DFT results

Within the RPA on the spins' coupling (on r²SCAN+U's orbitals), Al2MoF9 (P-3m1) (remark: too small to rank the orders) is found to have an energy of antiparallel relative to parallel spins in the random phase approximation of -1 meV per magnetic atom.